Calculated properties

Compound  Case  Method  Remark  Trap charge state in equilibrium with EF at Ev of 4H-SiC [e]  Most stable charge state when EF lies at the CBM of 4H-SiC [e]
Si dangling bond backed by two C and one N near the nitrided SiO2/4H-SiC(11-20) interface  0.7 Å deep in the 4H-SiC, measured from interface 2  HSE06  one site in one model; shallow levels aren't counted  1  -1